At the WC level, Sc2SbTe in P4/mmm shows a formation energy of -1.1 eV/atom. At the r2SCAN+D3(BJ) level, Zr2NbTe2 in I4/mmm shows a formation energy of -0.8 eV/atom. According to MACE-MPA-0 (machine-learned potential), Sr<sub>2</sub>Sb<sub>2</sub>O<sub>2</sub>S<sub>3</sub> in #12 has a formation energy of -1.6 eV/atom. At the AM05 level, V3Zn in Pm-3n (remark: doubtful: it includes the strain energy of another functional's geometry) shows a formation energy of 0.0 eV/atom. At the WC level, La4SeO3 in Pm-3m shows a formation energy of -2.4 eV/atom. At the DFT-HSE06 level, PtIrAl<sub>2</sub> intermetallic in #119 (remark: doubtful: it includes the strain energy of another functional's geometry) shows a formation energy of -0.9 eV/atom. At the DFT-HSE06 level, hafnium niobium tantalum carbide (HfNb<sub>2</sub>TaC<sub>4</sub>) in #25 shows a formation energy of -0.8 eV/atom. According to vdW-DF-cx, Y<sub>6</sub>Zn<sub>4</sub>AlGa intermetallic in #12 (remark: doubtful: it includes the strain energy of another functional's geometry) has a formation energy of -0.5 eV/atom. According to N12, Hf3S4Te2 in P-3m1 (remark: doubtful: it includes the strain energy of another functional's geometry) has a formation energy of -1.2 eV/atom. At the AM05+SOC level, LaCuTe in P-6m2 shows a formation energy of -0.8 eV/atom. At the PET-OMat-S (machine-learned potential) level, HfTiCAs in #187 shows a formation energy of -0.9 eV/atom. At the SevenNet-l3i5 (machine-learned potential) level, AgIn2 in P4/mmm shows a formation energy of 0.0 eV/atom. According to PET-MAD-S 1.6 (machine-learned potential), titanium gallium carbide (Ti<sub>6</sub>Ga<sub>2</sub>C) in #123 has a formation energy of -0.6 eV/atom. According to PET-OMAD-S (machine-learned potential), TaW<sub>2</sub>Ga intermetallic in #123 has a formation energy of 0.1 eV/atom. According to PET-OMat-S (machine-learned potential), zirconium palladium aluminum silicide (Zr<sub>3</sub>PdAl<sub>3</sub>Si<sub>2</sub>) in #189 has a formation energy of -0.7 eV/atom. At the DFT-HSE06 level, Ti<sub>4</sub>Hf<sub>2</sub>CN<sub>5</sub> in #156 (remark: doubtful: it includes the strain energy of another functional's geometry) shows a formation energy of -1.7 eV/atom. According to DFT (LDA), LiZr<sub>3</sub> intermetallic in #59 (remark: doubtful: it includes the strain energy of another functional's geometry) has a formation energy of 0.2 eV/atom. According to DFT-HSE06, Ti<sub>3</sub>Cu intermetallic in #123 (remark: doubtful: it includes the strain energy of another functional's geometry) has a formation energy of 0.0 eV/atom. According to DFT (LDA), Hf<sub>2</sub>CuGa intermetallic in #225 has a formation energy of -0.3 eV/atom. At the r2SCAN+SOC level, SrBaCu2As2 in P-3m1 shows a formation energy of -0.9 eV/atom. At the r2SCAN+rVV10+SOC level, cesium indium bromide (CsInBr<sub>2</sub>) in #166 shows a formation energy of -1.5 eV/atom. At the OFR2 level, CdSc<sub>3</sub>Ag<sub>2</sub> intermetallic in #123 shows a formation energy of -0.3 eV/atom. At the AM05 level, tantalum niobium silicide (Ta<sub>2</sub>NbSi) in #40 shows a formation energy of -0.4 eV/atom. At the SevenNet-l3i5+D3(BJ) (machine-learned potential) level, potassium calcium bromide (K<sub>2</sub>CaBr<sub>4</sub>) in #12 shows a formation energy of -2.1 eV/atom. According to RPA@r2SCAN, W2Co in I4/mcm has a formation energy of 0.1 eV/atom. According to AM05, barium palladium germanide (BaPdGe<sub>2</sub>) in #166 has a formation energy of -0.7 eV/atom. According to DFT-PBEsol, ordered Hf<sub>0.5</sub>Zr<sub>2.5</sub>N in #5 has a formation energy of -1.0 eV/atom. At the DFT-r2SCAN level, Al<sub>4</sub>In<sub>2</sub>N<sub>3</sub>As<sub>3</sub> in #156 shows a formation energy of -0.5 eV/atom. According to DFT (LDA), ordered AlSb<sub>0.75</sub>As<sub>0.25</sub> in #221 has a formation energy of 0.0 eV/atom. At the SG4 level, CuPt-ordered Ga2AsSb in R3m shows a formation energy of -0.1 eV/atom. At the MACE-MPA-0 (machine-learned potential) level, LiNbO3-type PbZnO<sub>3</sub> shows a formation energy of -1.2 eV/atom. At the vdW-DF-cx level, magnesium germanium arsenide (MgGeAs<sub>2</sub>) in #33 shows a formation energy of -0.2 eV/atom.